At the PBEsol on HSE06 geometries level, the F$_{\mathrm{i}}$-Al$_{\mathrm{Ga}}$ associate in wurtzite GaN (charge 0, spin 1/2, about Cs symmetry, nucleus: F with 1 Al at 1.72 Å, part of the defect, 2.1 Å from the atom with the most spin) (remark: this charge is never the stable one; in a test radical the isotropic part was over 25% off the all-electron value) shows an isotropic ¹⁹F hyperfine coupling a of 344 MHz and an axial ¹⁹F hyperfine coupling b (A∥ = a + 2b) of 175 MHz.
At the DD-PBE0 on HSE06 geometries level, the F$_{\mathrm{O}}$-F$_{\mathrm{O}}$ associate in baddeleyite (ZrO$_2$) (charge +1, spin 1/2, on the O site with 3 Zr at a mean 2.09 Å and the O site with 3 Zr at a mean 2.09 Å, about C1 symmetry, nucleus: F with 3 Zr at 2.20 to 2.29 Å and 1 O at 2.49 Å, part of the defect, 2.21 Å from the atom with the most spin) shows an isotropic ¹⁹F hyperfine coupling a of -2.82 MHz, an axial ¹⁹F hyperfine coupling b (A∥ = a + 2b) of 8.31 MHz and a net spin on the atom (in its Voronoi cell) of 0.014 electrons.
At the PBEsol on HSE06 geometries level, the F$_{\mathrm{O}}$-C$_{\mathrm{O}}$ associate in sapphire (Al$_2$O$_3$) (charge +1, spin 1, about C1 symmetry, nucleus: F with 2 Al at 1.87 to 1.97 Å, part of the defect, 2.74 Å from the atom with the most spin) (remark: the ground state is unsure; in a test radical the isotropic part was over 25% off the all-electron value) shows an isotropic ¹⁹F hyperfine coupling a of 0.04 MHz and an axial ¹⁹F hyperfine coupling b (A∥ = a + 2b) of 5.28 MHz.